DFT results

transition-state theory on r²SCAN+rVV10 predicts that the reaction O-H* + Ru(EtCp)2 → O-Ru(EtCp)* + EtCpH (Ru(EtCp)2 = bis(ethylcyclopentadienyl)ruthenium) at a full inhibitor layer of 1,3-dimethylimidazol-2-ylidene (bound by IMe + H* → C5H9N2*; 0.7 per nm²) on methylated amorphous SiO2 with 2.8 Si-CH3/nm² and 1.4 OH/nm² (model of SiOCH) (cell footprint 1.45 nm², gas pressure set to 10 Pa) (remark: not checked against measurements; one patch of a glass that a learned potential made; the slab may have a lower form; with estimated vibrations) has a log10 of the net rate per site in s⁻¹, ignoring competing reactions (150 °C) of -20.7, a log10 of the net rate per site in s⁻¹, ignoring competing reactions (250 °C) of -15.9 and a log10 of the net rate per site in s⁻¹, ignoring competing reactions (350 °C) of -12.8.
transition-state theory on r²SCAN+rVV10 predicts that the reaction HfCl4 → HfCl3* + Cl* at a full inhibitor layer of 1-hexyne (bound by BuCCH → C6H9* + ½ H2; 6.3 per nm²), less one molecule per cell, on bare Ru(0001) (1.57 nm² cell, gas at 10 Pa) (remark: not checked against measurements; from a constrained structure, not a true saddle; the product can fall back, so it assumes a further step that takes 1 s; the top may be a constrained point on the way into the layer; with estimated vibrations) has a log10 of the net rate per site in s⁻¹, ignoring competing reactions (150 °C) of -22.7, a log10 of the net rate per site in s⁻¹, ignoring competing reactions (250 °C) of -20.9 and a log10 of the net rate per site in s⁻¹, ignoring competing reactions (350 °C) of -19.6.
transition-state theory on r²SCAN+rVV10 gives the reaction [C5H7O2]* + Ru(C6H6)(chd) → [C5H7O2]Ru(C6H6)* + chd (Ru(C6H6)(chd) = (benzene)(1,3-cyclohexadiene)ruthenium) at a full inhibitor layer of acetylacetone (enol) (bound by Hacac + NH2* → C5H7O2* + NH3; 3.4 per nm²), less one molecule per cell, on a-Si3N4 with an areal density of 4.3 per nm² for NH2 and 4.3 per nm² for NH (cell footprint 1.16 nm², gas pressure set to 10 Pa) (remark: not checked against measurements; from a constrained structure, not a true saddle; its edge-sharing tetrahedra may be unusually reactive; one patch of a glass that a learned potential made; the slab has a lower form; the true top may be higher; with estimated vibrations) a log10 of the net rate per site in s⁻¹, ignoring competing reactions (150 °C) of -25.3, a log10 of the net rate per site in s⁻¹, ignoring competing reactions (250 °C) of -20.6 and a log10 of the net rate per site in s⁻¹, ignoring competing reactions (350 °C) of -17.4.
transition-state theory on HSE06-D3(BJ)//r²SCAN+rVV10 gives the reaction F* + aniline → NHPh* + HF on amorphous Al2O3 with 7.2 × 10¹⁴ F atoms/cm² (cell footprint 1.11 nm², gas pressure set to 10 Pa) (remark: r2SCAN+rVV10 missed its lab check on sticking probabilities; includes a rearrangement of the surface; one patch of a glass that a learned potential made; the slab has a lower form) a log10 of the net rate per site in s⁻¹, ignoring competing reactions (150 °C) of -13.0, a log10 of the net rate per site in s⁻¹, ignoring competing reactions (250 °C) of -7.9, a log10 of the net rate per site in s⁻¹, ignoring competing reactions (350 °C) of -4.5 and a log10 of the net rate per site in s⁻¹, ignoring competing reactions (450 °C) of -2.4.
transition-state theory on optB88-vdW//r²SCAN+rVV10 predicts that the reaction Ru(tmm)(CO)3 → Ru(tmm)(CO)2* + CO* (Ru(tmm)(CO)3 = tricarbonyl(trimethylenemethane)ruthenium) at a full inhibitor layer of bis(dimethylamino)dimethylsilane (bound by SiMe2(NMe2)2 → SiC4H12N* + C2H6N*; 1.1 per nm²) on bare (100) face of TiN (cell footprint 1.78 nm², gas pressure set to 10 Pa) (remark: not checked against measurements; its electronic state is in doubt; no saddle was found; the product can fall back, so it assumes a further step that takes 1 s; the products lie above the transition state; with estimated vibrations) has a log10 of the net rate per site in s⁻¹, ignoring competing reactions (150 °C) of -15.5, a log10 of the net rate per site in s⁻¹, ignoring competing reactions (250 °C) of -15.1 and a log10 of the net rate per site in s⁻¹, ignoring competing reactions (350 °C) of -14.8.
transition-state theory on rev-vdW-DF2//r²SCAN+rVV10 gives the reaction WCl5 → WCl4* + Cl* at a full inhibitor layer of acetic acid (bound by AcOH → C2H3O2* + ½ H2; 7.4 per nm²) on bare W(110) (1.48 nm² cell, gas at 10 Pa) (remark: not checked against measurements; from a constrained structure, not a true saddle; the adsorbed precursor is ionized, so this holds only at about one per cell; the final products' energy is unknown; with estimated vibrations) a log10 of the net rate per site in s⁻¹, ignoring competing reactions (250 °C) of -43.5, a log10 of the net rate per site in s⁻¹, ignoring competing reactions (400 °C) of -34.0 and a log10 of the net rate per site in s⁻¹, ignoring competing reactions (550 °C) of -27.8.
transition-state theory on r²SCAN+rVV10 predicts that the reaction MoCl5 → MoCl4* + Cl* at a full inhibitor layer of butylphosphonic acid (bound by BuPO3H2 → PC4H10O3* + ½ H2; 5.9 per nm²), less one molecule per cell, on clean Mo(110) surface (cell footprint 1.54 nm², gas pressure set to 10 Pa) (remark: not checked against measurements; a product has no bond to the surface, and might desorb; an unconfirmed saddle; each molecule is taken to wait as the bound ion; the adsorbed precursor is ionized, so this holds only at about one per cell; the inhibitors move aside, over an unknown barrier; the product can fall back, so it assumes a further step that takes 1 s; the reference layer relaxed to a lower form; with estimated vibrations) has a log10 of the net rate per site in s⁻¹, ignoring competing reactions (250 °C) of -2.6, a log10 of the net rate per site in s⁻¹, ignoring competing reactions (400 °C) of -2.3 and a log10 of the net rate per site in s⁻¹, ignoring competing reactions (550 °C) of -2.2.
transition-state theory on r²SCAN+rVV10 gives the reaction SiH2(NEt2)2 → SiH(NEt2)2* + H* (SiH2(NEt2)2 = bis(diethylamino)silane) on bare Cu(111) (1.48 nm² cell, gas at 10 Pa) (remark: this method missed its lab check on sticking probabilities; assumes that the H is carried off) a log10 of the net rate per site in s⁻¹, ignoring competing reactions (150 °C) of 4.3, a log10 of the net rate per site in s⁻¹, ignoring competing reactions (250 °C) of 4.2, a log10 of the net rate per site in s⁻¹, ignoring competing reactions (350 °C) of 4.2 and a log10 of the net rate per site in s⁻¹, ignoring competing reactions (450 °C) of 4.2.
transition-state theory on HSE06-D3(BJ)//r²SCAN+rVV10 predicts that the reaction O-H* + HfCp(NMe2)3 → O-Hf(C5H5)(NMe2)2* + HNMe2 (HfCp(NMe2)3 = (cyclopentadienyl)tris(dimethylamido)hafnium) at a full inhibitor layer of 2,2,6,6-tetramethyl-3,5-heptanedione (enol) (bound by Hthd + OH* → C11H19O2* + H2O; 1.7 per nm²) on amorphous HfO2 surface bearing 6.7 OH groups per nm² (cell footprint 1.19 nm², gas pressure set to 10 Pa) (remark: not checked against measurements; from a constrained structure, not a true saddle; one patch of a glass that a learned potential made; the final products' energy is unknown; with estimated vibrations) has a log10 of the net rate per site in s⁻¹, ignoring competing reactions (150 °C) of -50.9, a log10 of the net rate per site in s⁻¹, ignoring competing reactions (250 °C) of -42.6 and a log10 of the net rate per site in s⁻¹, ignoring competing reactions (350 °C) of -36.9.